Computed values

Compound, Case, Theory, Remark, Principal ¹¹B hyperfine value (smallest in size) [MHz], Principal ¹¹B hyperfine value (middle in size) [MHz], Principal ¹¹B hyperfine value (largest in size) [MHz], Core-polarization part of the isotropic ¹¹B hyperfine coupling [MHz]
zircon-type hafnium silicate, "yttrium-boron pair (Y(Hf)–B(Si)), charge -1, spin 1/2, about Cs symmetry, nucleus: B with 4 O at 1.46 to 1.49 Å, part of the defect, 1.48 Å from the atom with the most spin", HSE06, in a test radical the isotropic part was over 25% off the all-electron value, -16.7, -19.2, -26.8, 1.27
c-boron nitride, "silicon-carbon pair (Si(B)–C(N)), charge +1, spin 1/2, about C3v symmetry, nucleus: B with 4 N at 1.56 Å, 2.83 Å from the atom with the most spin, mean of 3 alike", HSE06, probably depends on the cell's size; in a test radical the isotropic part was over 25% off the all-electron value, -4.29, -5.12, -5.85, 0.47